Computed values

Ta₂N (space group P-3m1, No. 164) by PBEsol on rescaled r2SCAN geometries (remark: not checked against measurements) => bulk ballistic conductance per unit area along [2-1-10] at 300 K 0.692 ×10¹⁵ S/m²
PdSi (space group Pnma, No. 62) by PBEsol on rescaled r2SCAN geometries (remark: not checked against measurements) => bulk ballistic conductance per unit area along [001] at 300 K 0.463 ×10¹⁵ S/m²
Al3Hf (space group I4/mmm), D022 structure by PBEsol on rescaled r2SCAN geometries (remark: not checked against measurements) => bulk ballistic conductance per unit area along [11-1] at 300 K 0.485 ×10¹⁵ S/m²
OsAl (space group Pm-3m) by PBEsol on rescaled r2SCAN geometries (remark: not checked against measurements) => bulk ballistic conductance per unit area along [011] at 300 K 1.37 ×10¹⁵ S/m²